According to HSE, MgSbSe2Br in C2/m has a closest atom–atom distance of 2.586 angstrom.
At the GGA-PBEsol level, the (11-20) surface of ZrCuGa in P-6m2 (10.4 Å film) shows a density of states within about 0.2 eV of the Fermi energy of 0.766 states/eV per atom.
According to HISS, BaRuP in P4/nmm has a calculated VBM–CBM gap of 0.0 eV.
According to GGA-PBEsol, a (010) surface slab of IrNiO₄ (film thickness ca. 12 Å, Miller indices {110} in the underlying tetragonal lattice, C substitution at the outermost O positions) has a vacuum work function of 5.5 eV.
According to r2SCAN+D3(BJ), F substituting for O (site 2 of 4) in ZrVO4 in C2/m (4.17% F) has a net μ_spin per cell of 7 μB and a largest atomic spin magnetic moment of 1.573 μB.
At the r²SCAN level, Pt_Pd⁰ (site 2 of 2) in PtPd₃Te₈ in C2/m (supercell of 36 atoms) shows a mean outward NN displacement Δr around the defect of -0.021 angstrom and a maximum host-atom displacement of 0.040 angstrom.
At the GGA-PBEsol level, Sc₂BiSe in R3̄m shows a lowest q = 0 optical phonon frequency ν_opt (minus sign if imaginary) of 118.8 cm⁻¹.
At the SOGGA level, a neutral Cu interstitial in Ga6N5Sb in Pm (24-atom cell) shows a density of states within about 0.4 eV of the Fermi energy of 0.104 states/eV per atom.
At the r²SCAN level, Se_O in SrB₂MnO₆ in R3̄ (1 out of 24) shows a substitution energy E_sub of 4.9 eV.
According to LDA, Te_Se in Pb₅SnS₅Se in P3m1 (1 out of 4) has a substitution energy E_sub of 0.5 eV.
According to HSE, the Ca₆S₅ (010) surface in C2/m (11.9 Å thin film) has a surface energy of 0.9 J/m^2.
At the LDA level, a 2D form of SnTiNb₂S₈ in Cm (layer count 1) shows a vacuum work function of 5.9 eV.
According to GGA-PBEsol, NbCo₂ in Fd3̄m has a lattice parameter along the a axis of 6.646 angstrom. In experiments on NbCo2 (Fd-3m), a = 6.755 Å (MgCu2 type).
At the r²SCAN level, Te_Y⁰ (next to 4 Bi and 2 Te) in Y₅Bi₄Te in I4/m (supercell of 30 atoms) shows a mean outward NN displacement Δr around the defect of 0.069 angstrom and a maximum host-atom displacement of 0.314 angstrom.
At the MACE-MPA-0 (machine-learned potential) level, the (100) surface of YNiCu in Pmma (10.0 Å film) shows a surface energy of 1.2 J/m^2.
At the GGA-PBEsol level, the Fe₂CoNi₃ (100) surface in Cmmm (6.9 Å thin film) shows a vacuum work function of 4.7 eV.